Simulation summary

SnZn2GeN4 in I-4 by HSE06 -> C13 137.7 GPa, C33 240.8 GPa, C44 126.7 GPa, Poisson's ratio (Hill) 0.281, polycrystalline longitudinal sound velocity 6.683 km s⁻¹, aggregate shear-wave velocity V_S 3.688 km s⁻¹
Mo3TiC2Ge2 in P3m1 by PET-OMat-S (machine-learned potential) (remark: without LO-TO splitting) -> highest-frequency Γ mode without LO–TO splitting 606 cm-1
cubic double perovskite TaAlSr2O6, uniaxial strain ε = +2.4% along [001] by LDA -> cell volume per atom 11.5 Å^3/atom
Zr2MoB6 in P6/mmm by PBEsol -> bulk elastic modulus 268 GPa
CO2 in Pa-3 by MACE-MPA-0+D3(BJ) (machine-learned potential) -> minimum optical phonon frequency ω_min at the Γ point (imaginary modes negative) 34.62 cm-1
Y4MgCaO8 in Amm2 by r²SCANh+SOC (remark: doubtful: it includes the strain energy of another functional's geometry) -> formation energy referenced to the Cmcm phases of CaY2O4 and MgY2O4 3.397 meV/atom
Si2STeSe2 in Cm by LDA (remark: doubtful: it relaxed to a cell whose proportions differ from the given one's by over 8%) -> average electron effective mass 0.50 m_0
CuHg2GaTe4 in I-4 by PBEsol -> bulk elastic modulus 48 GPa
IrN2 in P2_1/c, uniaxial strain ε = -1.2% along [010] by r2SCAN (remark: without LO-TO splitting) -> highest-frequency Γ mode without LO–TO splitting 887 cm-1
YCuSe2 in R-3m by r2SCAN -> cell volume per atom 29.0 Å^3/atom
AgPd3Ca2 in R-3m by r2SCAN -> cell volume per atom 19.4 Å^3/atom
PbCaBa2S4 in P2/m by r²SCAN+rVV10 -> calculated VBM–CBM gap 2.23 eV
Sc2Cu3Zn in P-3m1 by r2SCAN -> E_f -0.25 eV atom⁻¹
MgCa2SbAs in Cmc2_1 by PBEsol -> E_f -0.98 eV atom⁻¹
AuRb3I2 in I4/mmm by HISS+SOC -> calculated minimum direct band gap 3.492 eV, modulus of rigidity (Hill average) 5.08 GPa, Young's modulus (Voigt–Reuss–Hill average) 13.02 GPa, C11 16.41 GPa, C12 10.64 GPa, C13 2.79 GPa
beta-Li3N in P63/mmc by HSE06 -> calculated minimum direct band gap 3.369 eV